Calculated properties

Crystal & System & Theory & Result \\
\hline
gaseous IF & name: iodine monofluoride & ωB97M-V without VV10//ωB97X-D3(BJ) & μ$_{tot}$ 1.89 D \\
gaseous SO2Br & name: bromodioxosulfur & ωB97M-V without VV10//ωB97X-D3(BJ) & μ$_{tot}$ 1.55 D \\
gaseous PCl2(SH) & - & PBE0-D3(BJ) & molecular dipole 1.54 D; highest occupied molecular orbital (HOMO) energy -7.71 eV; computed E$_{LUMO}$ − E$_{HOMO}$ 6.36 eV; E$_{ZPE}$ 34.7 kJ/mol; standard molar entropy S°_m(298 K) 339 J/(mol K); harmonic wavenumber of the strongest infrared band 510 cm⁻¹ \\
gaseous Pt(CH3O)(acac) & acac: acetylacetonate & ωB97X-D3(BJ) & μ$_{tot}$ 4.67 D \\
gaseous [BMe2(vinyl)]2 & - & PBE0-D3(BJ) & molecular dipole 0.05 D; highest occupied molecular orbital (HOMO) energy -7.73 eV; computed E$_{LUMO}$ − E$_{HOMO}$ 6.25 eV; E$_{ZPE}$ 629.9 kJ/mol; standard molar entropy S°_m(298 K) 530 J/(mol K); harmonic wavenumber of the strongest infrared band 1332 cm⁻¹ \\
gaseous RhFCl2 & name: dichlorofluororhodium & ωB97M-V without VV10//ωB97X-D3(BJ) & μ$_{tot}$ 1.56 D \\
gaseous EtNH2 & name: ethylamine & ωB97M-V without VV10//ωB97X-D3(BJ) & μ$_{tot}$ 1.34 D; isotropic static electronic polarizability 5.68 Å3 \\
Ni + Pd system (two neutral atoms in free space) & lowest-lying state found, taken as positive with the positive pole at Pd & scalar-relativistic r²SCAN & μ(R = 0.3 Å) 0.30 D; μ(R = 0.35 Å) 1.33 D; μ(R = 0.4 Å) 1.87 D; μ(R = 0.45 Å) 2.45 D; μ(R = 0.5 Å) 1.19 D; μ(R = 0.6 Å) 2.76 D \\
gaseous BH3(SMe2) & name: (dimethyl sulfide)trihydridoboron & ωB97M-V without VV10//ωB97X-D3(BJ) & μ$_{tot}$ 4.65 D \\
gaseous Ru(cod)(C6H4F2) (C6H4F2 has SMILES Fc1ccc(F)cc1) & from the crystal with space group P212121, 4 formula units per primitive cell & rev-vdW-DF2 & total dipole moment μ$_{tot}$ 0.87 D; Ru-C bond length (avg.) 2.205 Å \\
gaseous [Y(iPr)3]2 & - & PBE0-D3(BJ) & molecular dipole 1.33 D; highest occupied molecular orbital (HOMO) energy -5.12 eV; computed E$_{LUMO}$ − E$_{HOMO}$ 4.66 eV; E$_{ZPE}$ 1440.0 kJ/mol; standard molar entropy S°_m(298 K) 861 J/(mol K); harmonic wavenumber of the strongest infrared band 2969 cm⁻¹ \\
gaseous V(CF3)4 & - & PBE0-D3(BJ) & molecular dipole 0.01 D; highest occupied molecular orbital (HOMO) energy -8.79 eV; computed E$_{LUMO}$ − E$_{HOMO}$ 6.15 eV; E$_{ZPE}$ 142.5 kJ/mol; standard molar entropy S°_m(298 K) 558 J/(mol K); harmonic wavenumber of the strongest infrared band 1232 cm⁻¹ \\
Be + In system (two neutral atoms in free space) & lowest-lying state found, taken as positive with the positive pole at In & scalar-relativistic r²SCAN & μ(R = 1.5 Å) 0.45 D; μ(R = 1.6 Å) 0.33 D; μ(R = 1.8 Å) 0.18 D; μ(R = 2 Å) -0.11 D; μ(R = 2.2 Å) -0.02 D; μ(R = 2.4 Å) 0.13 D \\
Sb + Pb system (two neutral atoms in free space) & lowest-lying state found, taken as positive with the positive pole at Pb & scalar-relativistic r²SCAN & μ(R = 1.5 Å) 0.12 D; μ(R = 1.6 Å) 0.24 D; μ(R = 1.8 Å) 0.49 D; μ(R = 2 Å) 0.79 D; μ(R = 2.2 Å) 1.15 D; μ(R = 2.4 Å) 1.56 D \\
gaseous Ga(MeCp)3 & - & PBE0-D3(BJ) & molecular dipole 0.55 D; highest occupied molecular orbital (HOMO) energy -5.97 eV; computed E$_{LUMO}$ − E$_{HOMO}$ 5.17 eV; E$_{ZPE}$ 872.8 kJ/mol; standard molar entropy S°_m(298 K) 614 J/(mol K); harmonic wavenumber of the strongest infrared band 847 cm⁻¹ \\
gaseous SiMe3(SMe) & - & PBE0-D3(BJ) & molecular dipole 1.72 D; highest occupied molecular orbital (HOMO) energy -6.52 eV; computed E$_{LUMO}$ − E$_{HOMO}$ 6.22 eV; E$_{ZPE}$ 394.2 kJ/mol; standard molar entropy S°_m(298 K) 417 J/(mol K); harmonic wavenumber of the strongest infrared band 861 cm⁻¹ \\
gaseous TiCl(OEt) & name: chloro(ethoxo)titanium & ωB97M-V without VV10//ωB97X-D3(BJ) & μ$_{tot}$ 3.55 D \\
gaseous MoO(OEt)4 & - & PBE0-D3(BJ) & molecular dipole 2.94 D; highest occupied molecular orbital (HOMO) energy -7.82 eV; computed E$_{LUMO}$ − E$_{HOMO}$ 5.29 eV; E$_{ZPE}$ 749.7 kJ/mol; standard molar entropy S°_m(298 K) 595 J/(mol K); harmonic wavenumber of the strongest infrared band 1127 cm⁻¹ \\
gaseous WF5(OtBu) & name: (tert-butoxo)pentafluorotungsten & ωB97M-V without VV10//ωB97X-D3(BJ) & μ$_{tot}$ 5.91 D \\
gaseous [Sn(OiPr)2]2 & - & PBE0-D3(BJ) & molecular dipole 0.00 D; highest occupied molecular orbital (HOMO) energy -6.50 eV; computed E$_{LUMO}$ − E$_{HOMO}$ 5.41 eV; E$_{ZPE}$ 1030.1 kJ/mol; standard molar entropy S°_m(298 K) 719 J/(mol K); harmonic wavenumber of the strongest infrared band 1164 cm⁻¹ \\
an isolated pair of neutral B and Se atoms & lowest electronic state found, positive if the Se end is positive & scalar-relativistic r²SCAN & μ(R = 1.4 Å) 0.29 D; μ(R = 1.5 Å) 0.08 D \\
gaseous PhEt & name: ethylbenzene & ωB97M-V without VV10//ωB97X-D3(BJ) & μ$_{tot}$ 0.40 D; isotropic static electronic polarizability 14.2 Å3 \\
an isolated pair of neutral Cl and Nb atoms & lowest electronic state found, positive if the Nb end is positive & scalar-relativistic r²SCAN & μ(R = 0.6 Å) -0.64 D; μ(R = 0.7 Å) 2.31 D; μ(R = 0.8 Å) 2.35 D; μ(R = 0.9 Å) 1.20 D; μ(R = 1 Å) 0.83 D; μ(R = 1.1 Å) 0.81 D \\
gaseous TiCl3(NMe2) & name: trichloro(dimethylamido)titanium & ωB97M-V without VV10//ωB97X-D3(BJ) & μ$_{tot}$ 4.11 D \\